## Ge dangling bond (backed by two Ge and one Si) with N in place of the Ge near the interface of SiO2 on relaxed Si0.25Ge0.75(001), in the Si0.25Ge0.75, 0.5 Å away from interface 2
HISS results
remark: one site in one model; shallow levels aren't counted
stable charge with the Fermi level at the VBM of Si0.25Ge0.75: 0.00 e
stable charge with the Fermi level at the CBM of Si0.25Ge0.75: -2 e